{"formula": "clean Ir(111)", "case": "O atom (bonded to 3 Ir of the surface) of reacted RuO4 (split into O3Ru (on Ir) and O (on Ir)), coverage = 0.98/nm2", "xc": "r2SCAN ΔSCF on r2SCAN+rVV10 geometries", "remark": "its lab check passed, but had no case like this; other products may be lower", "O 1s core-level binding energy relative to EF (calibrated against one experimental peak) [eV]": 530.16}
{"formula": "amorphous mixed oxide of indium, gallium and zinc in the atomic proportions 1:3:6", "case": "In atom (neighbours O at 2.02, 2.03, 2.08 and 2.12 Å; nearest metal Zn at 3.11 Å; 2.03 Å from the defect) at an O vacancy (charge +1; the missing O was bonded to 1 In, 1 Ga and 2 Zn; nearest metals Ga at 1.8 Å, In at 2.0 Å, Zn at 2.1 Å, Zn at 2.1 Å and Zn at 3.5 Å)", "xc": "LAK on r2SCAN geometries", "remark": "not checked against measurements; a learned potential made the glass; the isotropic part lacks core polarization; this form is never the stable one in HSE06", "isotropic hyperfine constant A_iso of ¹¹⁵In [MHz]": 211, "¹¹⁵In hyperfine interaction along the principal axis of weakest coupling [MHz]": 191, "¹¹⁵In hyperfine coupling tensor principal component (intermediate in magnitude) [MHz]": 193, "¹¹⁵In hyperfine coupling tensor principal component (largest in magnitude) [MHz]": 248}
{"formula": "decomposition of surface-bound HCO to surface-bound CH and oxygen adatom on Mo(110)", "xc": "harmonic transition-state theory on RPBE//rev-vdW-DF2", "log₁₀ of the forward rate constant kf (s⁻¹) at 200 °C": 10.0, "log₁₀ of the forward rate constant kf (s⁻¹) at 300 °C": 10.6, "log₁₀ of the forward rate constant kf (s⁻¹) at 400 °C": 11.0, "log10 of the reverse rate constant in s⁻¹ at 300 °C, per site at unit coverages": -5.8}
{"formula": "amorphous In-Ga-Zn oxide (In:Ga:Zn = 1:1:4)", "case": "O atom (bonded to 1 Ga and 3 Zn; 3.56 Å from the defect) at an O vacancy (charge +2; the missing O was bonded to 1 Ga and 3 Zn; nearest metals Zn at 1.8 Å, Zn at 2.3 Å, Zn at 2.3 Å, Ga at 2.3 Å and Ga at 3.2 Å)", "xc": "LAK on r2SCAN geometries", "remark": "such values missed their lab check; a learned potential made the glass; includes a lasting rearrangement of the glass", "C_Q(¹⁷O) [MHz]": -3.60}
{"formula": "reaction Ir(acac)3* + H* → Ir(acac)2* + Hacac* on Al/Ir-terminated IrAl(110)", "case": "Hacac: acetylacetone (enol), acac: acetylacetonate", "xc": "rev-vdW-DF2", "remark": "this method puts whole depositions too far uphill", "ΔrE for separately adsorbed species [eV]": -1.91}
{"formula": "fourth transition state in the aqueous cleavage of the Hf-N bond of Hf(NH2)3-NHHf(NH2)3 (a cluster model of a nitrogen-rich nitride of Hf) by HF2⁻", "case": "3 further explicit waters, etchant at 1 mol/L, a path on which the metal first binds the new group; at this point: Hf-N breaks", "xc": "B3LYP-D4/C-PCM", "Hf(central)–N(leaving) bond length [Å]": 3.439, "magnitude of the imaginary frequency ν‡ [cm^-1]": 52}
{"formula": "non-crystalline SiO2 carrying 4.1 OH per nm² of surface", "case": "Sn atom (in a molecule with no bond to the surface; bonded to 4 N) of intact adsorbed Sn(NMe2)4, coverage = 0.69/nm2", "xc": "HSE06 ΔSCF on r2SCAN+rVV10 geometries", "remark": "its lab check passed, but had no case like this; one small patch, and a learned potential made the glass; the surface is metastable, as it has a lower form; its calibration, in a metal, may not carry over; at best metastable, as a reacted form is lower", "Sn 3d5/2 BE (vs. E_vac of the adsorbate-free surface, one-point calibration to experiment) [eV]": 492.51}
{"formula": "the aqueous cleavage of the Si-N bond of Si(NH2)2F-NHSiH3 (a cluster model of silicon nitride) by two HF", "case": "3 further explicit waters, etchant at 1 mol/L, its parts already together, associative path", "xc": "r2SCAN-D4/SMD//B3LYP-D4", "remark": "this method missed its lab check; in ωB97M-V/SMD it lies below a neighboring minimum, so is no barrier from that side", "G(TS3, Si-F forming) − G(separated reactants) at 25 °C [kJ/mol]": -61.0}
{"formula": "amorphous Si3N4 with surface densities of 4.3 NH2 and 4.3 NH per nm²", "case": "reaction N-H* + HfCl4 → N-HfCl3* + HCl at a full inhibitor layer of dichlorodimethylsilane (bound by SiMe2Cl2 + H* → SiC2H6Cl* + HCl; 2.6 per nm²), less one molecule per cell,, 1.16 nm² supercell", "xc": "optB88-vdW//r2SCAN+rVV10", "remark": "not checked against measurements; its edge-sharing tetrahedra may be unusually reactive; one patch of a glass that a learned potential made; the slab has a lower form", "overall energy change of reaction from isolated reactants to isolated products [eV]": -0.04}
{"formula": "dissociation of an isolated WS3 molecule into WS2 and S⁻ upon capture of a free electron", "xc": "CCSD(T)//ωB97X-D3(BJ)", "remark": "not checked against measurements; some of this molecule's thresholds have a large triples correction; a ground state's spin is unsure", "thermodynamic threshold energy at 0 K [eV]": 2.79}
{"formula": "w-aluminium nitride", "case": "substitutional Er impurity at the Al site (ErAl), electrically neutral", "xc": "r2SCAN", "distance between Er and its 3 nearest N neighbours [Å]": 2.13, "spring constant along the Er–N axis for each of the 3 nearest N atoms [eV/Å²]": 12.5, "separation between erbium and its 4th closest neighboring nitrogen atom [Å]": 2.17, "Er–N stretching force constant for the 4th nearest N atom [eV/Å²]": 10.0}
{"formula": "the Si-terminated fluorite CoSi2(111) / CsCl-type IrAl(110) junction", "case": "listed from the bottom up, strained by up to 2.3%, each crystal's close-packed rows turned from the last one's by 9°", "xc": "r2SCAN", "remark": "this method missed its lab check; an idealized interface", "work of adhesion of IrAl on CoSi2 [J/m2]": 2.66}
{"formula": "3C-SiC", "sg": "F-43m", "case": "Cu on Si's site, in its lowest form at each charge", "xc": "DD-r2SCAN", "remark": "not checked against measurements", "relaxation volume of the defect with charge 0 [Å3]": 3.3, "strain derivative of the formation energy in charge state 0 under tensile biaxial strain in the (001) plane [meV/%]": -64, "strain derivative of the defect formation energy under uniaxial tension along [110], charge state 0 [meV/%]": -34}
{"formula": "cyclo[CH(CH3)CH2CH2CH2CH2] adsorbed on Ru(0001)", "xc": "rev-vdW-DF2", "longest intra-adsorbate C-C bond length [Å]": 1.55, "intramolecular C–H bond length of the adsorbed species [Å]": 1.14}
{"formula": "amorphous In-Ga-Zn oxide (In:Ga:Zn = 1:2:1)", "case": "Ga atom (bonded to 4 O; 3.34 Å from the defect) at interstitial H (charge -1; as a hydroxyl; nearest metals Ga at 2.4 Å, In at 2.5 Å, Ga at 3.0 Å, In at 3.3 Å and Ga at 3.3 Å)", "xc": "HSE06 on r2SCAN geometries", "remark": "such values missed their lab check; a learned potential made the glass; metals trap two of the electrons, and in HSE06 such forms are almost never as stable as charge +1; includes a lasting rearrangement of the glass", "⁷¹Ga quadrupole coupling C_Q (eQV_zz/h) [MHz]": 14.9}
{"formula": "one Al atom on a free-standing InSe monolayer missing one Se atom from its upper face", "xc": "RPBE on r2SCAN+rVV10 geometries", "remark": "not checked against measurements; a trap on the path costs more to leave; from below, a trap on the path costs more to leave", "out-of-plane diffusion barrier across the sheet from the top side, from the landing site [eV]": 0.88, "penetration barrier from below, relative to the landing site [eV]": 0.90}
{"formula": "Cr diffusing along the Σ7 (321) grain boundary with symmetric tilt about [-111] in face-centred cubic Au", "xc": "r2SCAN", "remark": "this method missed its lab check", "segregation energy from the energetically most favorable site in bulk gold (negative if exothermic) [eV]": 0.00}
{"formula": "gas-phase reaction between PtF6 and atomic H yielding PtF5 and HF by abstraction", "xc": "r2SCAN-D4//ωB97X-D3(BJ)", "remark": "the same calculation in ωB97M-V missed its lab check on transition metals' reaction enthalpies; strong spin-orbit coupling is left out", "enthalpy of reaction at 298 K [kJ/mol]": -293.0}
{"formula": "iridium cluster (n = 3) on a bare alpha-phase Al2O3(0001) substrate", "case": "most stable isomer lying flat on the surface", "xc": "r2SCAN+rVV10", "remark": "the flat form isn't level", "shortest intracluster Ir–Ir distance [Å]": 2.29, "d_min to surface O [Å]": 2.10, "Σq_Bader over the cluster atoms [e]": -0.41, "cluster net spin magnetic moment from Hirshfeld analysis [Bohr magnetons]": 3.0, "metal–support adhesion energy of the whole cluster, with the free cluster held in its adsorbed shape (positive if bound) [eV]": 5.12}
{"formula": "addition channel of the gas-phase WO2Cl2 + SiH4 reaction leading to W(SiH3O)(OH)Cl2", "xc": "ωB97M-V//ωB97X-D3(BJ)", "remark": "not checked against measurements; strong spin-orbit coupling is left out", "enthalpy of reaction at 298 K [kJ/mol]": -1.0, "reaction free energy ΔG at 100 °C and 1 bar [kJ/mol]": 34.5, "reaction free energy ΔG at 200 °C and 1 bar [kJ/mol]": 45.4, "reaction free energy ΔG at 300 °C and 1 bar [kJ/mol]": 56.3, "reaction free energy ΔG at 400 °C and 1 bar [kJ/mol]": 67.1}
{"formula": "amorphous mixed oxide of indium, gallium and zinc in the atomic proportions 5:1:3", "case": "O atom (bonded to 1 In, 1 Ga and 1 Zn; to 2 In, 1 Ga and 1 Zn without the defect; 2.85 Å from the defect) at an O vacancy (charge +2; the missing O was bonded to 3 In; nearest metals In at 2.1 Å, In at 2.4 Å, In at 2.5 Å, Ga at 3.1 Å and Zn at 3.5 Å)", "xc": "r2SCAN", "remark": "such values missed their lab check; a learned potential made the glass", "C_Q(¹⁷O) [MHz]": 4.80, "EFG asymmetry parameter η": 0.56}
{"formula": "dissociation of an isolated CHF2CHF molecule into CHF2CH and F⁻ upon capture of a free electron", "case": "parent molecule: 1,2,2-trifluoroethyl radical", "xc": "CCSD(T)//ωB97X-D3(BJ)", "remark": "not checked against measurements", "thermodynamic threshold energy at 0 K [eV]": 1.79}
{"formula": "Ga3≡N• dangling bond near the Al2O3/GaN(0001) interface", "case": "1.2 Å from the Al2O3/N-face GaN(000-1) interface (interface 2), on the GaN side", "xc": "HSE06", "remark": "one site in one model; this method missed its lab check", "Fermi-contact term A_iso for N-14, atom of highest spin density, q = 0 [MHz]": 32.9}
{"formula": "HfF4(100) with one added HfF4 unit", "case": "reaction Hf(py)2* + 4 F* → HfF4(py)2(g) (py = pyridine) at the added Hf atom (originally bonded to 6 F), 1.52 nm² cell", "xc": "r2SCAN+rVV10", "remark": "not checked against measurements", "E_des of the etch product [eV]": 3.30}
{"formula": "V_O near the a-HfO2/a-InGa3Zn2O8 interface", "case": "0.2 Å into the amorphous HfO2 from interface 1, total charge 0, reaction: the O vacancy + H2 → 2 H on its cations", "xc": "HSE06", "remark": "one path at one site in one model; may include a change elsewhere in the stack; the products have a lower arrangement; not checked against measurements", "energy of the reaction-path end point relative to the neutral site and H2 at infinite separation [eV]": 0.55}
{"formula": "one tantalum atom incorporated on the aluminum sublattice of Al3Sc at 4.9 Å below the Al/Sc-terminated (111) face", "xc": "rev-vdW-DF2", "Ta height above the topmost atoms of the clean surface [Å]": -4.89, "shift of Ta from its lattice site [Å]": 0.03, "Ta–Al NN distance [Å]": 2.82, "Ta–Sc NN distance [Å]": 2.93, "q_Bader(Ta) [e]": -0.68, "largest atomic displacement in the host lattice [Å]": 0.10}
{"formula": "bare TiN(100)", "case": "trichloro(propyl)silane adsorbed, 1.16 nm² cell", "xc": "transition-state theory on r2SCAN+rVV10", "remark": "not checked against measurements", "Arrhenius activation energy of molecular desorption at 250 °C [eV]": 1.81, "log10 of the prefactor of molecular desorption in s⁻¹ at 250 °C": 18.7, "base-10 logarithm of the rate constant for desorption of the intact molecule in s⁻¹ at 150 °C": -2.8, "base-10 logarithm of the rate constant for desorption of the intact molecule in s⁻¹ at 250 °C": 1.3, "base-10 logarithm of the rate constant for desorption of the intact molecule in s⁻¹ at 350 °C": 4.1, "base-10 logarithm of the rate constant for desorption of the intact molecule in s⁻¹ at 450 °C": 6.1}
{"formula": "an isolated pair of neutral F and Na atoms", "case": "lowest electronic state found, relative to the separate atoms", "xc": "scalar-relativistic CCSD(T)", "remark": "not checked against measurements", "interaction energy at a separation of 0.1 Å [eV]": 7567.8, "interaction energy at a separation of 0.15 Å [eV]": 3916.4, "interaction energy at a separation of 0.2 Å [eV]": 2367.5, "interaction energy at a separation of 0.25 Å [eV]": 1549.3, "interaction energy at a separation of 0.3 Å [eV]": 1047.7, "interaction energy at a separation of 0.35 Å [eV]": 721.2}
{"formula": "gaseous GaCl3(NMe3)", "case": "name: trichloro(trimethylamine)gallium", "xc": "binary-encounter-Bethe (BEB) theory on Hartree-Fock orbitals with an ωB97M-V threshold", "remark": "not checked against measurements", "12 eV total electron ionisation (EI) cross-section [Å²]": 0.156, "15 eV total electron ionisation (EI) cross-section [Å²]": 2.18, "20 eV total electron ionisation (EI) cross-section [Å²]": 6.82, "30 eV total electron ionisation (EI) cross-section [Å²]": 13.8, "50 eV total electron ionisation (EI) cross-section [Å²]": 19.8, "70 eV total electron ionisation (EI) cross-section [Å²]": 21.1}
{"formula": "sinoite (disilicon dinitride oxide)", "case": "substitutional P impurity at the Si site (PSi), charge 0, spin 1/2, about C1 symmetry, nucleus: Si with 1 O at 1.65 Å and 3 N at 1.72 to 1.73 Å, 3.02 Å from the atom with the most spin", "xc": "PBEsol on HSE06 geometries", "remark": "this charge is never the stable one; the isotropic part lacks core polarization", "A_iso(²⁹Si) [MHz]": 4.47, "b(²⁹Si) (A∥ = a + 2b) [MHz]": -1.14}
{"formula": "elemental silicon-I", "case": "substitutional Ge dopant (GeSi), neutral defects at 1e20 cm⁻³", "xc": "PBEsol (partly with r2SCAN force constants) + T-matrix and Boltzmann transport", "remark": "the same calculation in r2SCAN missed its lab check", "phonon thermal conductivity degradation (T = 300 K) [%]": 35, "defect contribution to the thermal resistivity at 300 K [m K/kW]": 4.1}
{"formula": "amorphous Ga-Zn oxide (Ga:Zn = 5:1)", "case": "O atom (bonded to 3 Ga; to 2 Ga without the defect; 3.97 Å from the defect) at interstitial H (charge +1; as a hydroxyl; nearest metals Ga at 2.4 Å, Ga at 2.6 Å, Ga at 2.6 Å, Ga at 2.8 Å and Ga at 3.4 Å)", "xc": "r2SCAN", "remark": "such values missed their lab check; a learned potential made the glass; includes a lasting rearrangement of the glass", "C_Q(¹⁷O) [MHz]": 6.47, "EFG asymmetry parameter η": 0.34}